- reaction Si3H8* → SiH3SiH2* + SiH3* on Mo/Si-terminated tetragonal MoSi2(110): optB88-vdW//rev-vdW-DF2 (remark: not checked against measurements; an adsorbate has partly split) reaction energy at infinite separation of the adsorbed species -0.11 eV
- amorphous Al2O3, reaction Al-O + CH3OH → Al-OCH3 + H-O of one molecule with one Al-O bond, at one 1.77 Å bond picked as typical, with the attacked Al bonded to 5 O, and the leaving O to 3 Al at angles of 127° and 130° to the bond: r2SCAN on r2SCAN+rVV10 geometries (remark: the same calculation in r2SCAN+rVV10 missed its lab check on reaction energies; a learned potential made the glass; other bonds change too; the search is unsure in glasses with a metal; the molecule splits at another bond first) reaction energy ΔE referenced to the isolated molecule and the bare glass, negative if favorable 2.52 eV
- CH₃CH₂CH₂C* → CH₃CH₂CHC* + H* on Pt(111): rev-vdW-DF2 (remark: not checked against measurements) reaction energy at infinite separation of the adsorbed species 0.13 eV
- the reaction SiHCl2* → SiHCl* + Cl* on Si-terminated tetragonal WSi2(112): RPBE//rev-vdW-DF2 (remark: not checked against measurements) reaction energy at infinite separation of the adsorbed species -0.28 eV